{"compound": "Cd4SSe3", "space_group": "P-43m", "method": "DFT-LDA", "computed smallest direct gap [eV]": 0.371}
{"compound": "Ba2AlNbO6", "space_group": "Pmmm", "system": "on the lattice of Pb2AlNbO6", "method": "hybrid DFT (HSE06)", "computed smallest direct gap [eV]": 2.022}
{"compound": "YGaSe₂", "space_group": "Pm", "method": "DFT (PBEsol)", "computed smallest direct gap [eV]": 0.637}
{"compound": "Sn₃SeS₅", "space_group": "P3m1", "system": "biaxially strained by +1.5% in the (0001) plane, cell otherwise fixed", "method": "evGW0@r2SCAN", "computed smallest direct gap [eV]": 2.279}